Compound; Method; Result
interface between NiAl (110) and Si-ended CoSi (111); r²SCAN+rVV10; "interfacial cleavage energy 3.41 J m-2; adhesion work (no more than twice the surface energy of the metal) 3.41 J m-2; equilibrium wetting angle θ_eq 45 deg; interface spacing 1.28 Å"
R-3m B13C2 (01-12) deposited on P63/mcm Hf5Si3 (10-10); r²SCAN+rVV10; "work of separation (WoS) 4.88 J m-2; shortest interatomic distance across the interface 2.21 Å; contact potential difference 1.17 eV"
InxGa1−xAs (x = 0.125)/InxGa1−xP (x = 0.625) heterostructure, coherently strained to (001)-oriented InP; HSE06 + SOC; "E_c(In0.625Ga0.375P) - E_c(In0.125Ga0.875As) 0.299 eV; E_v(In0.125Ga0.875As) - E_v(In0.625Ga0.375P) 0.419 eV; calculated bandgap of In0.125Ga0.875As 0.616 eV; calculated bandgap of In0.625Ga0.375P 1.334 eV"
C2/m HgCdO2 (100)/C2/c Y2SiO5 (10-1); r²SCAN+rVV10 with HSE06 band edges; "E_v(HgCdO2) - E_v(Y2SiO5) 0.70 eV; E_c(HgCdO2) - E_c(Y2SiO5) -4.00 eV"